Ni6PtZn2 in C2/m, monoclinic; r²SCAN; magnetic moment 0.37 μB per atom
Ru2CoCuAl4 in P4mm, (110) surface, 8.4 Å film; HSE06; magnetic moment 0.13 μB per atom
Ag2CrO2 in P-3m1, trigonal; PBEsol+U; magnetic moment 0.55 μB per atom
FeGaIr in P-62m, hexagonal; HSE06; magnetic moment 1.24 μB per atom
HfSi2, (0001) film, about 11 Å thick, with V for the outermost Hf; PBEsol; magnetic moment 0.09 μB per atom
Co2NiPd2 in R3m, rhombohedral; HSE06 (remark: doubtful: the run may have ended in a false, metastable or unconverged electronic or spin state); magnetic moment 1.06 μB per atom
O3RuV(010) surface in P-1, triclinic, 12.7 Å film; r²SCAN (remark: doubtful); magnetic moment 0.20 μB per atom
CdCl6CrTl in P312, trigonal; EV93; magnetic moment 0.33 μB per atom
FeNb2S6 in C2/m; HSE06 (remark: doubtful: the cells may be in different spin or electronic states, so their differences needn't come from the stated change); magnetic moment 0.26 μB per atom
CoPt3Ni3, (010) film, about 7 Å thick (on the ordered crystal's own axes), with Ru for the outermost Pt; BLYP; magnetic moment 0.76 μB per atom
Pt3Ag2, (0001) film, about 12 Å thick, with Ni for the outermost Pt; HSE06; magnetic moment 0.35 μB per atom
CoCuPt2(110) surface in P4/mmm, tetragonal, 5.7 Å film; PBEsol; magnetic moment 0.68 μB per atom